Q: What does HSE06 give for K4AgCl5 (100) (I4, no. 79) (14.3 Å thick layer)?
A: The mean distance to the nearest neighbour is 2.874 Å, the distance between the film's outermost nuclei is 13.95 Å and the shortest distance between two atoms is 2.600 Å.

Q: What does vdW-DF2 give for V3Cr (C2/m, no. 12) (remark: doubtful: this method may have relaxed the cell to another structure than the given one)?
A: The density of states within about 0.4 eV of the Fermi level is 1.365 states/eV per atom.

Q: What does r2SCAN give for Pd2Al (101) (I4/mmm, no. 139) (14.1 Å thick layer)?
A: The mean distance to the nearest neighbour is 2.522 Å, the distance between the film's outermost nuclei is 12.98 Å and the shortest distance between two atoms is 2.445 Å.

Task: estimate the PBEsol result for Y4RhAl (F-43m, no. 216).
Answer: density of states within about 0.4 eV of the Fermi level 0.850 states/eV per atom

Q: What does PET-OMat-S (machine-learned potential) give for Pt3Au (P4/mmm, no. 123)?
A: The volume is 16.1 Å³ per atom.

Q: What does HSE06 give for the neutral point defect Cu_In in copper indium telluride (CuInTe2) (R3m, no. 160) (simulation box of 28 atoms)?
A: The density of states within about 0.4 eV of the Fermi level is 0.217 states/eV per atom.

Task: estimate the r2SCAN+D3(BJ)-ATM result for the neutral point defect V_S (site 8 of 8) in MgCd4Zn3S8 (Cm, no. 8) (32 atoms per supercell, pure elements as reference).
Answer: formation energy 3.31 eV

Q: What does MACE-MPA-0 (machine-learned potential) give for PdIn2 (I4/mcm)?
A: The elastic constant C44 is 22.47 GPa, the Poisson's ratio (Hill average) is 0.334, the longitudinal speed of sound in a polycrystal is 3.387 km/s, the transverse speed of sound in a polycrystal is 1.690 km/s and the elastic Debye temperature is 204.2 K.

Q: What does HSE12s give for CuGeAsS (11-20) (R3m, no. 160) (9.6 Å thick layer)?
A: The electron affinity is 4.70 eV.

Task: estimate the HSE12s result for CdHgSSe (P3m1).
Answer: computed widest gap near the Fermi level 0.575 eV and computed gap between filled and empty levels 0.575 eV

Task: estimate the HSE06 result for the neutral point defect H_i in ScCu3Ga2 (P6_3/mmc, no. 194) (36 atoms per supercell, pure elements as reference) (remark: doubtful: it includes the strain energy of another functional's geometry).
Answer: formation energy -0.18 eV

Q: What does PBEsol give for a vanadium dopant on a Mn site in MnPdTe (R3m, no. 160) (substitution level 1/8)?
A: The substitution energy is 0.79 eV.

Task: estimate the PBEsol result for Hf4Ru5Sn (110) (P4/mmm, no. 123) (9.1 Å thick layer).
Answer: work function 4.46 eV

Task: estimate the r2SCAN+rVV10 result for Ti5Ni3 (P4/mmm).
Answer: density of states within about 0.2 eV of the Fermi level 0.960 states/eV per atom

Q: What does rVV10 give for a 2D form of WMo2S4Te2 (Cm, no. 8) (1 monolayer)?
A: The formation energy is -0.57 eV per atom.

Q: What does rev-vdW-DF2 give for a 2D form of MgSn7O8 (Amm2, no. 38) (1 monolayer) (remark: doubtful)?
A: The ionization potential is 5.23 eV.

Task: estimate the HSE06+D3(BJ) result for the neutral point defect V_Se (site 1 of 3) in Mo4S4Se3Te (Cm, no. 8) (simulation box of 24 atoms).
Answer: computed widest gap near the Fermi level 0.266 eV, computed gap between filled and empty levels 0.266 eV, net spin moment of the cell 0.000 μB and largest spin moment on one atom 0.026 μB

Q: What does HSE12s give for the point defect N_O (1-fold site) in a sheet of zirconium tungstate (ZrW2O8) (substitution level 1/24) (remark: doubtful: the cell isn't fully relaxed)?
A: The ionization potential is 8.86 eV.

Q: What does HISS give for the (010) surface of BiAsS3 (Pnma) (3.8 Å film)?
A: The computed smallest direct gap is 3.282 eV.

Q: What does r2SCAN+SOC give for the point defect Zn_Cu in Pd6CuAs (C2/m, no. 12) (substitution level 1/4)?
A: The density of states within about 0.4 eV of the Fermi level is 0.641 states/eV per atom.

Task: estimate the PBEsol result for BaCaSi (010) (Pnma, no. 62) (7.5 Å thick layer).
Answer: ionization potential 2.84 eV

Q: What does r2SCAN give for Si4C3Ge (110) (Pmc2_1, no. 26) (8.6 Å thick layer)?
A: The surface energy is 1.57 J/m².

Q: What does GAM give for K2NaCuF6 (Fm-3m)?
A: The largest spin moment on one atom is 1.006 μB.

Task: estimate the HISS result for a 2D form of AgNCO (P2_1/m, no. 11) (2-layer).
Answer: computed band gap 4.66 eV

Task: estimate the SevenNet-l3i5 (machine-learned potential) result for the neutral point defect Ge_i in Ge5C (P-3m1, no. 164) (36-atom supercell, Ge-rich conditions) (remark: doubtful: it relaxed to a cell whose proportions differ from the given one's by over 8%).
Answer: formation energy 1.08 eV

Q: What does SevenNet-0 (machine-learned potential) give for the neutral point defect V_Zn (site 3 of 5) in Ca2Zn7Al (P-4m2, no. 115) (30 atoms per supercell, pure elements as reference)?
A: The formation energy is 0.83 eV.

Q: What does WC give for the (100) surface of RbLi2F3 (I4/mmm) (7.7 Å film) (remark: doubtful)?
A: The computed band gap is 6.53 eV.

Q: What does r2SCAN give for AuInSn (Cm, no. 8)?
A: The density of states within about 0.4 eV of the Fermi level is 0.348 states/eV per atom.

Q: What does PBEsol give for Sr4Au2N (100) (I4/mmm, no. 139) (5.1 Å thick layer)?
A: The mean distance to the nearest neighbour is 2.673 Å, the distance between the film's outermost nuclei is 2.938 Å and the shortest distance between two atoms is 2.411 Å.

Task: estimate the PET-MAD-S 1.6 (machine-learned potential) result for FrRb4H5 (Immm, no. 71).
Answer: bulk modulus 12 GPa

Task: estimate the LDA result for a 2D form of Hf2ZrTiSe8 (P2, no. 3) (1 monolayer).
Answer: electron affinity 5.55 eV

Q: What does r2SCAN+D3(BJ) give for TiSn2S2TeSe3 (Cm, no. 8)?
A: The density is 5.208 g/cm³, the mean distance to the nearest neighbour is 2.589 Å, the lattice constant a is 14.09 Å, the lattice constant b is 3.672 Å, the lattice constant c is 9.131 Å and the β of the conventional cell is 105.5 °.